DFT results

Q: What does r2SCAN meta-GGA give for a single oxygen vacancy flanked by 2 N that substitute for 2 O, near the interface of amorphous SiO₂ on amorphous InGaZnO₄ (0.8 Å into the amorphous InGaZnO4 from interface 1) (remark: one site in one model; shallow levels aren't counted; includes a wider rearrangement of the stack)?
A: The stable charge state at the a-InGaZnO₄ VBM is 4 e and the charge state of lowest formation energy at the conduction band minimum of amorphous InGaZnO₄ is 0.00 e.